1. additional molybdenum atom in the amorphous MgSiO3 matrix, net charge +2, Fermi energy at midgap, cell average over ground-state sites: r2SCAN+rVV10 on r2SCAN geometries (remark: not checked against measurements; a learned potential made the glass; the glass settled further in some cells) solution energy with bulk molybdenum as the reference state 2.89 eV, solution energy (atomic Mo reference) -3.10 eV
2. beta-silicon nitride (space group P63/m), carbon-hydrogen pair (C_N–H_i), N site with Si coordination number 3 and average bond distance 1.74 Å, supercell moment 1 μB for charge -1, 0 μB for charge -2, metastable atomic arrangement for charge -2: HISS (remark: one charge is never the lowest (negative U); the pair isn't bound at some charges; such values missed their lab check) emission FWHM at 0 K for hole capture in charge state -2 0.83 eV
3. amorphous indium gallium zinc oxide with an atomic ratio of In:Ga:Zn = 1:3:2, Zn atom (bonded to 4 O; 3.41 Å from the defect) at interstitial H (charge +1; as a hydroxyl; nearest metals Ga at 2.5 Å, Ga at 2.5 Å, Ga at 3.3 Å, Zn at 3.4 Å and Ga at 3.5 Å): LAK on r2SCAN geometries (remark: such values missed their lab check; a learned potential made the glass) zinc-67 quadrupolar coupling C_Q 25.7 MHz
4. arsenic dangling-bond site (2 Ga + 1 In back bonds) with extra Cl near the interface that Al2O3 forms with the (110) surface of In0.5Ga0.5As, In0.5Ga0.5As side, 0.6 Å from interface 1, i.e. the upper (110) face of In0.5Ga0.5As meeting Al2O3: HSE06 (remark: one site in one model; the passivant doesn't stay bonded at the defect; the defect moves or rebonds away from this site; its depth differs with its charge; this method missed its lab check) Fermi-contact term A_iso for As-75, atom of highest spin density, q = -1 54.8 MHz
5. low-cristobalite SiO2(101) with 4.9 F per nm², ligand transfer F* + AlH(CH3)2 → H* + AlF(CH3)2, which hands H to a top Si atom (originally bonded to 3 O and 1 F), cell area 1.63 nm²: RPBE//r2SCAN+rVV10 (remark: not checked against measurements) adsorption energy before reaction (negative if bound) 0.09 eV, ΔE_rxn (separated reactants → separated products) -0.60 eV, ΔE from separated reactants to adsorbed products, prior to desorption -0.13 eV, desorption energy of the product molecule -0.47 eV
6. sapphire (aluminium oxide), hafnium-magnesium pair (Hf_Al–Mg_Al), charge -1, spin 1/2, about C3 symmetry, nucleus: Hf with 6 O at 2.05 to 2.14 Å, part of the defect and with the most spin: HSE06 (remark: hardly checked against measurements for such a metal; the orbital term is left out, and may be large; the isotropic part lacks core polarization) ¹⁷⁷Hf principal hyperfine coupling constant (smallest in magnitude) 38.3 MHz, ¹⁷⁷Hf HFC principal value A_ii (second largest in magnitude) 38.3 MHz, hafnium-177 hyperfine interaction tensor eigenvalue farthest from zero 88.7 MHz
7. V_O + 2 F near the a-SiO2/a-InGaZnO4 interface, distance from interface 1 into the amorphous InGaZnO4: 1.3 Å: HSE06 (remark: one site in one model; a lower structure may be missing; its depth differs with its charge; not checked against measurements) binding energy (positive if bound) relative to 2 separate atoms of interstitial F 5.1 Å into the amorphous InGaZnO4, Fermi level at the VBM of amorphous InGaZnO4 2.33 eV, binding energy relative to 2 separated F interstitials 5.1 Å deep in amorphous InGaZnO4 (positive for binding), with the Fermi level at the a-InGaZnO4 midgap 2.33 eV
8. tungsten semicarbide (space group P-31m), rhenium in an interstitial position: optB86b-vdW on r2SCAN geometries (remark: not checked against measurements) E_sol(Re) vs. bulk Re 5.99 eV
9. 2H-tungsten diselenide, niobium-oxygen pair (Nb_W–O_Se), 2H polytype, at the measured lattice, charge -1, atom: O with 2 W at 2.06 Å and 1 Nb at 2.11 Å, part of the defect: r2SCAN ΔSCF (remark: such values missed their lab check) O 1s core-level binding energy shift relative to substitutional O on the Se site in charge state 0 -0.66 eV, initial-state contribution to the O 1s core-level shift relative to substitutional O on the Se site in charge state 0 -0.68 eV, final-state contribution to the O 1s core-level shift relative to O on the Se site in charge state 0 0.02 eV
10. silicon, gallium-cobalt pair (Ga_Si–Co_i), charge 0, spin 1, about C3v symmetry, nucleus: Co with 1 Ga at 2.43 Å and 9 Si at 2.45 to 2.76 Å, part of the defect and with the most spin: HSE06 (remark: transition-metal guests' couplings missed their lab check; the orbital term is left out, and may be large) ⁵⁹Co principal hyperfine coupling constant (smallest in magnitude) -111 MHz, intermediate-magnitude principal value of the ⁵⁹Co hyperfine tensor -137 MHz, cobalt-59 hyperfine interaction tensor eigenvalue of greatest magnitude -137 MHz, core-polarisation part of A_iso(⁵⁹Co) -229 MHz
11. gas-phase protolysis Rh(EtCp)(chd) + N2H4 → Rh(NH2NH)(chd) + EtCpH, EtCpH: 1-ethylcyclopentadiene, chd: 1,3-cyclohexadiene: transition-state theory with Eckart tunneling on ωB97M-V//ωB97X-D3(BJ) (remark: this method missed its lab check on rates) log10(k_∞/cm³ molecule⁻¹ s⁻¹) at 100 °C -37.4, log10(k_∞/cm³ molecule⁻¹ s⁻¹) at 200 °C -32.6, log10(k_∞/cm³ molecule⁻¹ s⁻¹) at 300 °C -29.4, log10(k_∞/cm³ molecule⁻¹ s⁻¹) at 400 °C -27.1
12. bare (001) surface of C54-TiSi2, surface Ti atom (bonded to 8 Si, and to Si of the adsorbate; level with the adsorbate-free surface's top heavy atom; one of 2 alike) beside reacted SiI4 (split into Si (on Si and Ti) and 4 × I (on Ti)), 0.64 nm⁻² coverage: RPBE ΔSCF on r2SCAN+rVV10 geometries (remark: its lab check passed, but had no case like this; the thin slab distorts; the surface is metastable, as it has a lower form; its calibration, in a metal, may not carry over; other products may be lower) Ti 2p3/2 binding energy (referenced to the Fermi level, calibrated to one measured line) 453.92 eV